| crystal | symmetry | case | theory | volume [Å³ per atom] |
|---|---|---|---|---|
| As₂TeO₆ | Cmce, orthorhombic | - | MACE-MPA-0+D3(BJ) (machine-learned potential) | 14 |
| stannite-type Cu₂CdGeTe₄ | - | biaxial ε∥ = +2.4%, (001) plane | hybrid DFT (HSE06) | 29 |
| Ba₂FeCu₃Ga₁₀ | Cm, monoclinic | pressure: 5 GPa | DFT (PBEsol) | 17 |
| OsSe₄ | C2/m, monoclinic | - | DFT (r2SCAN) | 22 |